{"compound": "InHgO", "space_group": "P4/mmm", "method": "SevenNet-l3i5 (machine-learned potential)", "remark": "doubtful: it relaxed to a cell whose proportions differ from the given one's by over 8%", "formation enthalpy [eV/atom]": -0.22}
{"compound": "VW2MoS8", "space_group": "P-6m2", "method": "DFT-LDA", "remark": "doubtful: it includes the strain energy of another functional's geometry", "formation enthalpy [eV/atom]": -1.11}
{"compound": "VNbCB", "space_group": "R3m", "method": "GGA-PBE", "formation enthalpy [eV/atom]": -0.49}
{"compound": "HfSSe", "space_group": "P3m1", "method": "RPBE", "remark": "doubtful: it includes the strain energy of another functional's geometry", "formation enthalpy [eV/atom]": -1.36}
{"compound": "Ba2CeWS6", "space_group": "P4/mmm", "method": "GGA-PBEsol", "formation enthalpy [eV/atom]": -1.39}
{"compound": "Bi2PbSnO6", "space_group": "P4/mmm", "method": "DFT-LDA", "remark": "doubtful: it includes the strain energy of another functional's geometry", "formation enthalpy [eV/atom]": -0.93}
{"compound": "Re3MoO12", "space_group": "Im-3m", "method": "GGA-PBE", "remark": "doubtful", "formation enthalpy [eV/atom]": -1.68}
{"compound": "ordered Cd0.2Zn0.8O", "space_group": "Cm", "method": "GGA-PBE", "remark": "doubtful: it includes the strain energy of another functional's geometry", "formation enthalpy [eV/atom]": -1.39}
{"compound": "Zr2S2SeTe", "space_group": "Pm", "method": "PET-OMat-S (machine-learned potential)", "remark": "doubtful: it includes the strain energy of another functional's geometry", "formation enthalpy [eV/atom]": -1.16}
{"compound": "LiNd2AgBi4", "space_group": "P-4m2", "method": "PET-OMat-S (machine-learned potential)", "formation enthalpy [eV/atom]": -0.59}
{"compound": "Pb3Hf2ZrO9", "space_group": "P4/mmm", "method": "GGA-PBE", "formation enthalpy [eV/atom]": -2.52}
{"compound": "Mn2AlSb", "space_group": "P21", "method": "GGA-PBE", "formation enthalpy [eV/atom]": -0.01}